formula  symmetry  system  functional  remark  result
HfZrO4  Pc  F on O's site next to Sr on Hf's site, an ordered alloy  r²SCAN  -  binding energy of the complex (F_O^{+1} + Sr_Hf^{-2} ⇌ (F_O-Sr_Hf)^{-1}, isolated defects minus complex) 0.77 eV
c-In2O3  -  pair made of substitutional Hf on the In site and substitutional W on the In site  HSE  Hf_In–W_In(+4) may not be converged  (+4/+3) level relative to the valence band maximum 2.18 eV; (+4/+3) level's depth below the conduction band minimum 0.42 eV
U2Ti(0001) surface  P6/mmm  terminated by Ti over 2 U  r²SCAN  -  workfunction 3.35 eV
KSc2F7  Cmmm  substitutional Mg on the Sc site  DD-RSH-CAM  further charges may be stable  (0/-1) level relative to the valence band maximum 4.45 eV; (0/-1) level's depth below the conduction band minimum 8.48 eV
hafnon (HfSiO4)  -  pair made of substitutional P on the Si site and H in an interstitial position  r²SCAN  -  binding energy of the complex (P_Si^{+1} + H_i^{+1} ⇌ (P_Si-H_i)^{+2}, isolated defects minus complex) -0.37 eV; binding energy of the complex (P_Si^{+1} + H_i^{-1} ⇌ (P_Si-H_i)^{0}, isolated defects minus complex) 0.64 eV; binding energy of the complex (P_Si^{-1} + H_i^{-1} ⇌ (P_Si-H_i)^{-2}, isolated defects minus complex) 0.14 eV
Ca6GaN5  P63/mcm  neutral N vacancy, site 6g at 0.7 0 0.25, N-rich  r²SCAN  -  ΔEf without atomic relaxation 2.14 eV
Mg2GeSiN4  Pmn21  Ge vacancy, under the most favorable growth conditions for the defect  r2SCAN with HSE06 band edges  -  formation energy ΔEf with the Fermi level at the center of the bandgap 7.58 eV
PbFCl-type SrClF  -  F vacancy, under the most favorable growth conditions for the defect  r2SCAN with HSE06 band edges  -  formation energy ΔEf with the Fermi level at the center of the bandgap -1.27 eV